Simulation summary

- ordered Hf$_{2.5}$Ti$_{0.5}$C$_2$N (C2/m): PET-OMat-S (machine-learned potential) min. optical phonon freq. at Γ (imag. as negative) 96.95 cm-1
- dolomite (C$_2$CaMgO$_6$), +1.6% uniaxial strain along [11-20], other dimensions held: rev-vdW-DF2 calculated minimum direct band gap 5.416 eV
- AgNi$_2$S$_4$V (P-42m), +2% biaxial strain in the (001) plane: PBEsol+DMFT maximum long-time d-shell magnetic moment in the paramagnetic phase 0.433 Bohr magnetons, largest instantaneous d-electron local moment 1.766 Bohr magnetons, mass enhancement m*/m 1.907
- Al$_5$As$_4$InP$_2$ (P3m1): DFT-PBEsol hole eff. mass (directional harmonic avg.) 0.263 m_0, median optical transition energy E$_{med}$ 4.242 eV
- Ba$_3$Cd$_2$P$_4$ (C2/m): DFT-PBEsol density of electronic states g(E) within roughly 0.2 eV on either side of the Fermi level 0.319 states/eV per atom
- ordered Hg$_{0.4}$Zn$_{0.6}$Se$_{0.8}$Te$_{0.2}$ (R3m): hybrid DFT (HSE06) enthalpy of formation -0.57 eV/atom
- ordered RaSrSi$_{0.5}$Ge$_{0.5}$ (P-4m2), on the lattice of Ba2Sr2SiGe: DFT-PBEsol elastic stiffness constant C$_{44}$ 7.37 GPa, VRH Poisson's ratio 0.317, polycrystalline longitudinal elastic wave velocity v$_l$ 2.833 km s⁻¹, polycrystalline transverse sound velocity 1.467 km s⁻¹, Debye temperature from elastic constants 144.6 K
- GeNO$_2$Sc (Imma): MACE-MPA-0 (machine-learned potential) min. optical phonon freq. at Γ (imag. as negative) -193.1 cm-1
- Ba2Cd2AsSbF2 (P4mm), on the lattice of Ba2Zn2AsSbF2: DFT-PBEsol K$_0$ 68 GPa
- Al$_2$N$_4$ScY (Cmmm), at 6 GPa: hybrid DFT (HSE06) calculated minimum direct band gap 1.846 eV
- Ba$_2$PbZn$_2$ (C2/c): PET-OMAD-S (machine-learned potential) (remark: without LO-TO splitting) highest phonon wavenumber at q = 0 (without LO–TO splitting) 134 cm-1
- TlBi (I4/m): DFT-PBEsol atomic volume 31.2 Å^3/atom
- Br$_6$Cu$_2$Te (R-3): RS-DDH calculated minimum direct band gap 2.215 eV
- Ti3SbO2 (P-3m1): hybrid DFT (HSE06) enthalpy of formation -1.56 eV/atom
- CdO$_6$Pb$_5$, two-dimensional structure: DFT (LDA) electron affinity χ 2.09 eV
- Co$_6$TaTi$_5$ (Cmmm): DFT (r2SCAN) lattice parameter a 4.244 Å, lattice constant b 12.73 Å, c 6.008 Å, density ρ 7.918 g/cc, average nearest-neighbor distance ⟨d$_{NN}$⟩ 2.587 Å
- ordered Ba$_{0.5}$Ca$_{0.5}$Sc$_2$O$_4$ (F-43m): SevenNet-0 (machine-learned potential) K$_0$ 123 GPa
- AgCrPt$_2$ (P4/mmm): DFT (r2SCAN) density of electronic states g(E) within roughly 0.4 eV on either side of the Fermi level 0.548 states/eV per atom, Hill-averaged shear modulus G$_H$ 74.38 GPa, VRH Young's modulus 195.7 GPa, max. atomic spin moment m$_s$ 2.954 Bohr magnetons, VRH Poisson's ratio 0.316, polycrystalline longitudinal elastic wave velocity v$_l$ 4.288 km s⁻¹
- Fe$_2$NbZr$_2$ (Immm): PET-OMat-S (machine-learned potential) atomic volume 17.2 Å^3/atom
- MnNiSn$_4$ (P4/mmm): r2SCAN+SOC (remark: not the ground state) density of electronic states g(E) within roughly 0.2 eV on either side of the Fermi level 0.385 states/eV per atom, max. atomic spin moment m$_s$ 3.752 Bohr magnetons, max. abs. orbital moment on a single atom 0.033 Bohr magnetons
- Co$_6$NiSi$_2$Ta$_2$ (P3m1): DFT (r2SCAN) calculated VBM–CBM gap 0.00 eV
- BaCuGe$_2$ (R-3m): MACE-MPA-0 (machine-learned potential) min. optical phonon freq. at Γ (imag. as negative) 82.41 cm-1
- Ag$_6$AsAu$_2$ (Immm), on the lattice of Au2Ag6Sb: DFT-PBEsol (remark: doubtful) density of electronic states g(E) within roughly 0.2 eV on either side of the Fermi level 0.331 states/eV per atom
- CHfMgNb (P2/m): optB88-vdW density of electronic states g(E) within roughly 0.2 eV on either side of the Fermi level 0.671 states/eV per atom